First-principles data

Si2H6* dissociation to 2 SiH3* on the Si-terminated (112) surface of tetragonal WSi2 with 8.0 Cl adatoms per nm², slab area 1.24 × 10⁻¹⁴ cm² per cell by RPBE//rev-vdW-DF2 (remark: the layer has a lower arrangement that the search missed; the surface itself rearranges; may include a further rebuilding of the surface; no saddle, and the path may rise further) -> E_a,app along the proposed path (gas-phase reactant as reference) 3.11 eV
PtF6* ⟶ PtF5* + F* on a 5.7 nm⁻² Cl-precovered, Si-terminated PtSi(011) surface (b < a < c), slab area 1.58 × 10⁻¹⁴ cm² per cell by r2SCAN+rVV10//rev-vdW-DF2 (remark: the same calculation in rev-vdW-DF2 missed its lab check on clean surfaces' barriers; the surface itself rearranges; the layer rearranges into a higher form than its reference, and a lower one may exist; any barrier to entering the layer is left out; no saddle, as the path falls straight to the products; further bonds break past the saddle) -> E_a,app along the proposed path (gas-phase reactant as reference) -4.88 eV
Ir(CH2CHCH2)3(ads) → Ir(CH2CHCH2)2(CH2CHCH)(ads) + H(ads) on Ir(111) at an O precoverage of 5.0 nm⁻², slab area 1.61 × 10⁻¹⁴ cm² per cell by optB88-vdW//rev-vdW-DF2 (remark: the same calculation in rev-vdW-DF2 missed its lab check on clean surfaces' barriers; the barrier may be far too high, as the top wasn't joined to the reactant; the barrier may be too low, as DFT didn't follow the whole path; any barrier to entering the layer is left out; no saddle, as the path falls straight to the products) -> E_a,app along the proposed path (gas-phase reactant as reference) -1.06 eV
decomposition of Al(CH3)2Cl* to Al(CH3)2* + Cl* on Al/Ir-terminated IrAl(110) preloaded with 7.8 Cl/nm², slab area 1.02 × 10⁻¹⁴ cm² per cell by optB88-vdW//rev-vdW-DF2 (remark: the same calculation in rev-vdW-DF2 missed its lab check on clean surfaces' barriers; the layer rearranges into a higher form than its reference, and a lower one may exist; no saddle was found on the path) -> E_a,app along the proposed path (gas-phase reactant as reference) 2.18 eV
bond scission of adsorbed SiBr4 that gives SiBr3* and Br* on molybdenum (111) by optB88-vdW//rev-vdW-DF2 (remark: the same calculation in rev-vdW-DF2 missed its lab check; it probably has a faster way to split; no saddle, as the path falls straight to the products; a reactant or product has no intact minimum; further bonds break past the saddle) -> E_a,app along the proposed path (gas-phase reactant as reference) -0.74 eV
the reaction Ru(PhEt)(chd)* → Ru(PhEt)* + chd* on Ru(10-15) precovered with 5.9 NH per nm², 1.69 nm² cell, PhEt: ethylbenzene, chd: 1,3-cyclohexadiene by r2SCAN+rVV10//rev-vdW-DF2 (remark: the same calculation in rev-vdW-DF2 missed its lab check on clean surfaces' barriers; the layer rearranges into a higher form than its reference, and a lower one may exist; the search may have missed a lower arrangement of the layer; no saddle, as the path falls straight to the products) -> E_a,app along the proposed path (gas-phase reactant as reference) -3.38 eV
reaction Al(CH3)2Cl* → Al(CH3)Cl* + CH3* on Al-terminated RuAl(100) whose surface already holds 11.2 CO per nm², slab area 1.07 × 10⁻¹⁴ cm² per cell by RPBE//rev-vdW-DF2 (remark: the layer rearranges into a higher form than its reference, and a lower one may exist; the barrier may be far too high, as the top wasn't joined to the reactant; no saddle, as the path falls straight to the products) -> E_a,app along the proposed path (gas-phase reactant as reference) 6.22 eV
reaction Co(CO)4* → Co(CO)3* + CO* on Al/Co-terminated CoAl(110) precovered with 4.4 CH3 per nm², slab area 0.91 × 10⁻¹⁴ cm² per cell by r2SCAN+rVV10//rev-vdW-DF2 (remark: the same calculation in rev-vdW-DF2 missed its lab check on clean surfaces' barriers; the layer rearranges into a higher form than its reference, and a lower one may exist; no saddle, and the path may rise further; the slab's lower magnetic state isn't used) -> E_a,app along the proposed path (gas-phase reactant as reference) -3.56 eV
elementary step SiH4(ads) → SiH3(ads) + H(ads) on CsCl-structured RuSi(110) terminated by both Ru and Si, at Ru precoverage of 16.5 nm⁻², slab area 0.97 × 10⁻¹⁴ cm² per cell by r2SCAN+rVV10//rev-vdW-DF2 (remark: the same calculation in rev-vdW-DF2 missed its lab check on clean surfaces' barriers; may include the slab's own magnetism; the program warned about an electronic state; no saddle, as the path falls straight to the products; a reactant or product has no intact minimum; further bonds break past the saddle) -> E_a,app along the proposed path (gas-phase reactant as reference) -3.33 eV
decomposition of SiFI3* into SiFI2* and I* over Si/Ti-terminated TiSi2(131) in the C54 phase (lattice constants ordered a < b < c) by r2SCAN+rVV10//rev-vdW-DF2 (remark: the same calculation in rev-vdW-DF2 missed its lab check; it probably has a faster way to split; no saddle, as the path falls straight to the products; the top lies below the separated reactants or products) -> E_a,app along the proposed path (gas-phase reactant as reference) -2.61 eV
elementary step SiH3CH3* → SiH2CH3* + H* on NbSi2(10-12) (Si termination) with CH3O pre-adsorbed at 7.8 per nm², slab area 1.53 × 10⁻¹⁴ cm² per cell by r2SCAN+rVV10//rev-vdW-DF2 (remark: the same calculation in rev-vdW-DF2 missed its lab check on clean surfaces' barriers; the surface itself rearranges; the layer rearranges into a higher form than its reference, and a lower one may exist; the barrier may be far too high, as the top wasn't joined to the reactant; no saddle, as the path falls straight to the products) -> E_a,app along the proposed path (gas-phase reactant as reference) 0.95 eV